compound	symmetry	case	method	remark	result
amorphous indium-zinc oxide (1:2 In:Zn)	-	In atom (bonded to 6 O at 2.09 to 2.49 Å), pristine, quenched model 2	r2SCAN meta-GGA	such values missed their lab check, which had only other elements; a learned potential made the glass; the sign means little, as η is near 1	QCC C_Q for In-115 -153 MHz; EFG asymmetry parameter η 0.90
amorphous indium-gallium oxide (3:1 In:Ga)	-	In atom (bonded to 6 O at 2.10 to 2.50 Å), pristine, quenched model 3	r2SCAN meta-GGA	such values missed their lab check, which had only other elements; a learned potential made the glass	QCC C_Q for In-115 -184 MHz; EFG asymmetry parameter η 0.84
amorphous In-Ga oxide (In:Ga = 1:2)	-	O atom (of a hydroxyl; neighbours Ga at 1.95 Å (which has 5 O), In at 2.29 Å (5 O); H at 0.972 Å; 0.97 Å from the defect) at interstitial H (charge -1; as a hydroxyl; nearest metals Ga at 2.4 Å, In at 2.5 Å, In at 2.8 Å, Ga at 2.9 Å and Ga at 3.0 Å)	r2SCAN meta-GGA	not checked against measurements; a learned potential made the glass; it may ionize in a larger cell; metals trap two of the electrons, and in HSE06 such forms are almost never as stable as charge +1; without the cell's charged background, about 0.2 eV higher per unit of positive charge; with the core hole its sign may differ	O 1s binding energy shift without final-state effects, relative to the O average in the defect-free film 0.58 eV; O 1s BE shift (initial state only, same atom, defective minus pristine) 0.70 eV
germanium (100) surface, initially bare with p(2×2) buckled dimers, with 3.1 × 10¹⁴ H atoms/cm² adsorbed	-	reaction 1/2 H2(g) → H(surface), 1.28 nm² supercell	rev-vdW-DF2//r²SCAN+rVV10	r2SCAN+rVV10 missed its lab check on metals	avg. reaction energy, zero to current coverage -0.41 eV; mean ΔE$_{rxn}$ from 1.6 nm⁻² up to this coverage -0.42 eV
a-Ta$_{2}$O$_{5}$ (4.7 OH/nm²)	-	reaction O-H* + Ru(tmm)(CO)3 → O-Ru(CO)3(tmm·H)* (Ru(tmm)(CO)3 = tricarbonyl(trimethylenemethane)ruthenium) at a full inhibitor layer of (dimethylamino)trimethylsilane (bound by SiMe3(NMe2) + H* → SiC3H9* + C2H7N; 3.9 per nm²), less one molecule per cell,, surface cell area 1.27 nm²	HSE06-D3(BJ)//r²SCAN+rVV10	not checked against measurements; one patch of a glass that a learned potential made; the slab has a lower form	TS energy relative to separated reactants 1.38 eV; activation energy E$_{a}$ referenced to the adsorbed state 1.92 eV; change in transition-state energy due to the inhibitor (inhibited − uninhibited, most favorable site on each) 1.24 eV; final-state energy with products adsorbed, relative to reactants at infinite separation 0.55 eV
isolated neutral Se–Os atom pair	-	lowest-energy state found, zero impact parameter, as a function of c.m. collision energy	scalar-relativistic CCSD(T)	not checked against measurements; lacks spin-orbit coupling, which matters here	classical turning point at 1 eV 1.772 Å; classical turning point at 3 eV 1.708 Å; classical turning point at 10 eV 1.574 Å; classical turning point at 30 eV 1.392 Å; classical turning point at 100 eV 1.152 Å
Si–O scission by HF(aq) + H$_{3}$O⁺(aq) in the Si(OH)$_{3}$-OGe(OH)$_{3}$ cluster representing the oxide of SiGe	-	associative route in 1 M pre-associated etchant with 3 extra explicit solvent waters	PBE0-D3(BJ)/SMD//B3LYP-D4	this method missed its lab check	Δ‡G at 25 °C (greatest increase from the reactants or any preceding local minimum) 55.7 kJ/mol; log10 of the reaction rate per bond in 1/s from the Eyring equation at 25 °C with the preassociated etchant complex at 1 M 3.0
LaPdTl	P-62m	r2SCAN structure	r²SCAN + Boltzmann transport with a constant mean free path	this method missed its lab check; so anisotropic that a polycrystal's value can lie far from the mean	Hall carrier concentration n$_{H}$ at 295 K (from the magnitude of the mean R$_{H}$) 1.27 ×10²² cm⁻³; μ$_{H}$(295 K) per nm of mean free path 2.60 cm²/(V s)
bare Ru(0001)	-	reacted SiCl4 (split into Cl3Si (on Ru) and Cl (on Ru)), coverage 0.99 per nm²	r²SCAN on r²SCAN+rVV10 geometries	other products may be lower	Φ_(surface+adsorbate) 5.03 eV
gas-phase ion-pair formation e⁻ + BCl(NMe2)2 → B(NMe2)2⁺ + Cl⁻ + e⁻	-	-	ωB97M-V//ωB97X-D3(BJ)	not checked against measurements	thermodynamic energy threshold E$_{thr}$ at 0 K 6.55 eV
amorphous SiO2 of low density	-	one Ne atom, at one cell's bottleneck, in a ring of 9 Si and 9 O atoms, centred 2.68 Å from the nearest atom of the undisturbed glass, closest contact Ne to O 2.74 Å	PBE0-D3(BJ) on r²SCAN+rVV10 geometries	not checked against measurements; the glass is a bond-switching model	activation energy for permeation, from the gas phase to the top of the easiest path through the glass -0.01 eV; percolation barrier for diffusion through the glass, measured from the deepest site 0.08 eV
CH$_{3}$CCH(ads) on Al$_{3}$Ti(110) with Al termination	-	-	detailed balance with unit sticking on optB88-vdW//rev-vdW-DF2	the same calculation in rev-vdW-DF2 missed its lab check on binding energies	desorption rate constant at 200 °C, log10(k/s⁻¹) -3.5; desorption rate constant at 300 °C, log10(k/s⁻¹) 0.1; desorption rate constant at 400 °C, log10(k/s⁻¹) 2.7
HfN (hafnium nitride)	Fm$\bar{3}$m, No. 225	H$_\text{i}$ diffusion	r2SCAN meta-GGA	not checked against measurements	E$_{m}$ (3D diffusion, without ZPE) 1.45 eV; activation barrier for 3D migration including zero-point vibrational energy 1.42 eV
Ti$_{2}$N (dititanium nitride)	P4$_{2}$/mnm, No. 136	V_N–O complex, relative to the defect-free crystal, O adjacent to 6 Ti, H$_{2}$O as O source and H$_{2}$ as by-product, pure N as reservoir for the removed N	r2SCAN meta-GGA	not checked against measurements	solution energy without ZPE correction 1.00 eV; solution energy E$_{sol}$ including zero-point energy 0.78 eV
cubic yttrium oxide	-	tungsten interstitial (W$_\text{i}$), under the most favourable growth conditions for the dopant, Δμ_W = 0 eV relative to the elemental phase	r²SCAN with HSE06 band edges	a lower state may be missing; not checked against measurements	formation energy at the VBM for charge state +2 -0.98 eV; formation energy at the VBM for charge state +1 2.38 eV; formation energy at the VBM for charge state 0 6.62 eV
amorphous oxide with a metal composition of In:Ga:Zn = 1:1:4	-	In atom (neighbours O at 2.07, 2.12, 2.13, 2.16 and 2.29 Å; nearest metal Zn at 3.11 Å; 5.38 Å from the defect) at an O vacancy holding one H (charge 0; as H on metal; the missing O was bonded to 2 Ga and 2 Zn; nearest metals Zn at 1.4 Å, Ga at 1.9 Å, Ga at 2.3 Å, Zn at 2.6 Å and Zn at 3.0 Å)	LAK on r²SCAN geometries	a learned potential made the glass; this form is never the stable one in HSE06	site-projected s spin magnetisation (PAW sphere) -0.002 electrons; n$_{p}$↑ − n$_{p}$↓ within the atomic PAW sphere -0.002 electrons; d-orbital spin population in the atom's PAW sphere 0.000 electrons
anatase TiO$_{2}$:Ba,Ta (1 Ba and 2 Ta at Ti sites, 8-formula-unit cell)	-	minimum-energy configuration among those examined, symmetry P2, at zero applied stress, ideal anatase axes ordered a ≤ b	PBEsol on r²SCAN+rVV10 geometries	this method missed its lab check	high-frequency dielectric constant along a 5.45; electronic dielectric constant ε$_{∞}$ along b 5.45; ε$_{∞}$ along c 5.03
amorphous oxide with a metal composition of In:Ga:Zn = 1:1:2	-	In atom (with a share of the trapped electrons; neighbours O at 2.20, 2.21, 2.31, 2.34 and 2.39 Å; nearest metal Zn at 2.95 Å; 2.98 Å from the defect) at interstitial H (charge -1; as a hydroxyl; nearest metals Zn at 2.4 Å, Zn at 2.4 Å, Zn at 2.5 Å, Ga at 2.8 Å and In at 3.0 Å)	LAK ΔSCF on r²SCAN geometries	not checked against measurements; a learned potential made the glass; it may ionize in a larger cell; metals trap two of the electrons, and in HSE06 such forms are almost never as stable as charge +1; without the cell's charged background, about 0.2 eV higher per unit of positive charge	In 3d binding energy relative to the average for indium in the defect-free film -0.25 eV
third intermediate in the aqueous cleavage of the Si-N bond of Si(CH3)(NH2)2-NHSiH3 (a cluster model of SiCN) by water (helped by H3PO4)	-	3 further explicit waters, etchant at 1 mol/L, associative path; at this point: adduct	B3LYP-D4/C-PCM	-	distance between the central Si and the leaving N 2.023 Å; Si–O bond distance (new bond) 1.635 Å; angle θ between the newly formed bond and the bond to the leaving group (LG) 90 degrees
one K atom on free-standing monolayer h-BN with a 21.8° tilt boundary of pentagons and heptagons, with B-B bonds	-	-	HSE06+rVV10 on r²SCAN+rVV10 geometries	the same calculation in r2SCAN+rVV10 missed its lab check	depth of the deepest binding site below the free-atom energy (positive if bound) 0.39 eV; energy at the penetration transition state, referenced to the free atom 8.12 eV; most favourable site energy, adatom on the perfect sheet taken as zero -0.20 eV; transition-state energy for passing through the sheet, relative to an adatom on the pristine sheet 8.31 eV
amorphous organosilicate dielectric (SiCOH) containing one -CH3 group per silicon atom (simulated as Si$_{22}$C$_{22}$O$_{33}$H$_{66}$)	-	one CO2 molecule, most favorable site in one cell, center to nearest glass atom 2.42 Å before insertion, shortest contact after insertion 2.48 Å for O–H	PBE0-D3(BJ) on r²SCAN+rVV10 geometries	not checked against measurements; the glass is a bond-switching model	solution energy E$_{sol}$ (gas-phase reference, negative = bound) -0.33 eV
Co/Cu(100) (single adatom, 1.5% biaxial compression)	-	-	transition-state theory on RPBE with r²SCAN+rVV10's prefactor	not checked against measurements; the prefactor is assumed, and may be tenfold off	exchange rate per path with a surface atom at 25 °C 0.019 s⁻¹; exchange rate per path with a surface atom at 100 °C 14 s⁻¹; exchange rate per path with a surface atom at 250 °C 26000 s⁻¹; exchange rate per path with a surface atom at 400 °C 1.7e+06 s⁻¹
the gas-phase silylation Ir(acac)(CO)2 + SiHCl3 → Ir(SiCl3)(CO)2 + Hacac	-	Hacac: acetylacetone (enol), acac: acetylacetonate	r²SCAN-D4//ωB97X-D3(BJ)	not checked against measurements	enthalpy of the singlet transition state for step 1 of 2 relative to the separated reactants at 298 K 50.4 kJ/mol
amorphous oxide with a metal composition of In:Ga:Zn = 2:3:1	-	metal atom (of those within 4 Å) whose 1s level changes most at an O vacancy (charge +2)	LAK on r²SCAN geometries	such values missed their lab check; a learned potential made the glass; some sites include a lasting rearrangement of the glass	gallium-71 quadrupolar coupling magnitude C_Q averaged across 6 sites where the atom is gallium 19.8 MHz; ⁷¹Ga nuclear quadrupole coupling constant C_Q (smallest absolute value, 6 sites with Ga in that position) 6.2 MHz; upper end of the range of unsigned ⁷¹Ga quadrupole couplings C_Q at 6 such gallium sites 28.7 MHz; 1σ width of the distribution of ⁷¹Ga quadrupolar coupling magnitudes C_Q over 6 sites where that atom is gallium 8.1 MHz
monoclinic ZrO$_{2}$($\bar{1}$11), hydroxylated (4.5 bridging OH per nm²)	-	reaction O-H* + Ru(EtCp)2 → O-Ru(EtCp)* + EtCpH (Ru(EtCp)2 = bis(ethylcyclopentadienyl)ruthenium) at a full inhibitor layer of 3-hexyne (bound by hexyne + H* → C6H11*; 3.0 per nm²), less one molecule per cell,, surface cell area 1.33 nm²	r²SCAN+rVV10	the reference layer relaxed to a lower form	Bader charge of the reacting O atom at the transition state -1.25 e; Bader charge of the reacting H atom at the transition state 0.11 e; Bader charge of the reacting Ru atom at the transition state 0.78 e; Bader charge of the reacting C atom at the transition state -0.04 e
a single W adatom on W(110) with Bi in a quarter of its top layer	-	-	RPBE	not checked against measurements; the adatom is metastable, as it's lower once it enters or rearranges the surface; it may sink or react before it hops; the added element's arrangement is assumed	exchange diffusion barrier with a surface atom 0.684 eV
TiN(111) covered by a complete O layer continuing the N sublattice, with H on one third of the O atoms	-	reaction O-H* + Ru(EtCp)(NC4H4) → O-Ru(EtCp)* + pyrrole (Ru(EtCp)(NC4H4) = (ethylcyclopentadienyl)(pyrrolyl)ruthenium), 0.93 nm² surface unit cell, gas-phase pressure of 10 Pa	transition-state theory on optB88-vdW//r²SCAN+rVV10	r2SCAN+rVV10 missed its lab check on sticking probabilities; a higher saddle may lie on the way; an unconfirmed saddle	Arrhenius activation energy E$_{a}$ with the adsorbed state as initial state, T = 250 °C 1.46 eV; log10 of the rate constant from the adsorbed state in s⁻¹ at 250 °C -0.5; decadic logarithm of the reaction probability per incident molecule at 250 °C -5.7
Mo	Im-3m	interstitial H at the coherent twin boundary on (112)	RPBE on r²SCAN geometries	not checked against measurements	segregation energy for the most stable site in the planar fault, with negative values meaning binding -0.514 eV
a-Ga$_{2}$O$_{3}$	-	Ga atom (bonded to 5 O; to 4 O without the defect; 3.37 Å from the defect) at an O vacancy (charge +2; the missing O was bonded to 3 Ga; nearest metals Ga at 2.1 Å, Ga at 2.1 Å, Ga at 2.3 Å, Ga at 2.7 Å and Ga at 3.1 Å)	HSE06 on r²SCAN geometries	such values missed their lab check; a learned potential made the glass	⁷¹Ga NMR quadrupolar coupling parameter C_Q 22.3 MHz
Σ7 (41-50) twin boundary in WC-type TaN	-	-	DFT (PBEsol)	not checked against measurements; a lower structure may exist	E$_{GB}$ 2.301 J/m²
wurtzite beryllium oxide	-	silicon substituting for beryllium (Si$_\text{Be}$)	r²SCAN with HSE06 band edges	not converged with the cell's size; an unsure finite-size correction; a charge may not be stable; the host's gap may be too narrow	(−3/−4) thermodynamic transition level above the valence band edge 8.59 eV; (−3/−4) thermodynamic transition level below the conduction band edge 0.98 eV
orthorhombic antipolar ZrO$_{2}$ (space group No. 61, Pbca) containing tellurium on 6.25% of its cation sites	-	fully relaxed, single Zr$_{30}$Te$_{2}$O$_{64}$ SQS	r2SCAN meta-GGA	not checked against measurements	ΔE vs. Pca2_1 1.3 meV per formula unit